DFT results

the S atom diffusing along Si⁰–Si²⁺–O at the interface of SiO₂ with (001)-oriented Si (model A, entry no. 55, Si–Si length 2.37 Å, Si–O–Si angle 148°) was studied in PET-MAD (a learned potential, repeats: 2x2x1), where its total-energy change for the migration step equals 2.55 eV and its diffusion barrier equals 3.42 eV.